DFT results

formula; system; functional; remark; result
amorphous SiO2 with 4.1 OH/nm²; "reaction Ru(tmm)(CO)3 → Ru(tmm)(CO)2* + CO (Ru(tmm)(CO)3 = tricarbonyl(trimethylenemethane)ruthenium) at a full inhibitor layer of (dimethylamino)trimethylsilane (bound by SiMe3(NMe2) + H* → SiC3H9* + C2H7N; 2.8 per nm²), 1.45 nm² cell"; HSE06-D3(BJ)//r2SCAN+rVV10; "not checked against measurements; from a constrained structure, not a true saddle; one patch of a glass that a learned potential made; the slab has a lower form"; "energy of the transition state with respect to the separated reactants 2.90 eV; activation barrier from the adsorbed state 3.47 eV; ΔE_TS = E_TS(with inhibitor) − E_TS(without inhibitor), best site on each surface 1.96 eV"
N on O's site in a stack of orthorhombic Hf0.5Zr0.5O2 between W(001) electrodes with 6.0 more O per nm²; in the electrode's outer plane at interface 1, at a site bonded to 1 W + 2 Zr, 7.5×10¹³ per cm²; LAK; "one site in one model; the defect moves or rebonds away from this site; includes another atom's leaving its site; includes a wider rearrangement of the stack; only its sign was checked against measurements"; change in the barrier to electrons at the gate electrode (positive when the effective work function goes up) -0.14 eV
amorphous 2:1:2 indium-gallium-zinc oxide; "O atom (neighbours In at 2.08 Å (which has 5 O), In at 2.09 Å (5 O), In at 2.18 Å (6 O); 2.96 Å from the defect) at an O vacancy (charge +1; the missing O was bonded to 3 In and 1 Ga; nearest metals Ga at 1.8 Å, In at 2.4 Å, In at 2.4 Å, In at 2.5 Å and Ga at 3.6 Å)"; r2SCAN meta-GGA; "a learned potential made the glass; this form is never the stable one in HSE06"; "l = 0 component of the spin population in the atom's PAW augmentation sphere 0.005 electrons; p-electron spin moment of the atom within its PAW sphere 0.041 electrons"
amorphous indium gallium oxide with an atomic In:Ga ratio of 3:1; "O atom (bonded to 3 In; 3.89 Å from the defect) at interstitial H (charge -1; as a hydroxyl; nearest metals In at 2.5 Å, In at 2.7 Å, In at 2.7 Å, In at 2.7 Å and In at 2.8 Å)"; LAK on r2SCAN geometries; "such values missed their lab check; a learned potential made the glass; it may ionize in a larger cell; metals trap two of the electrons, and in HSE06 such forms are almost never as stable as charge +1"; electric quadrupole coupling constant C_Q of the O-17 nucleus 3.36 MHz
gas-phase reaction BiCl3 + HF → BiFCl2 + HCl; -; r2SCAN-D4//PBE0-D3(BJ); not checked against measurements; reaction enthalpy at 298 K 25.6 kJ mol⁻¹
Cu2O(100) slab with 5.6 bridge-bonded OH per nm² (native Cu oxide model); reaction O-H* + Ru(EtCp)(dmpd) → O-Ru(EtCp)* + Hdmpd (Ru(EtCp)(dmpd) = (2,4-dimethylpentadienyl)(ethylcyclopentadienyl)ruthenium), 1.43 nm² cell, gas at 10 Pa; transition-state theory on rev-vdW-DF2//r2SCAN+rVV10; "this method missed its lab check on sticking probabilities; crowded by its periodic images; the saddle may be that of another motion"; "log10(r_net / s⁻¹) per site at 150 °C, competing reactions neglected -6.4; log10(r_net / s⁻¹) per site at 250 °C, competing reactions neglected -5.5; log10(r_net / s⁻¹) per site at 350 °C, competing reactions neglected -4.9; log10(r_net / s⁻¹) per site at 450 °C, competing reactions neglected -4.5"
reaction Br2 + GeH2(GeH3)2 → HBr + GeHBr(GeH3)2 in aqueous solution; undissociated molecules at 1 mol/L in pure water, no explicit solvent; DLPNO-CCSD(T)/CBS//B3LYP-D4 plus ωB97M-V/SMD solvation; checked against only a few measurements; free energy of reaction ΔG_r (T = 25 °C) -187.7 kJ mol⁻¹
aqueous-phase [Ni(C6H8N3O2)(H2O)3]+; "octahedral, triplet, ligand bound by 1 amine N, 1 carboxyl O and 1 ring N, protonated at ring N; ligand, in any protonation state: L-histidinate"; ωB97M-V/SMD//B3LYP-D4 with no outer waters; -; "Wiberg bond index between Ni and the ring N of the ligand 0.23; WBI(Ni–O_carboxyl) 0.19; Wiberg bond order between nickel and the ligand's amine nitrogen 0.23; Ni–O(H2O) WBI 0.14"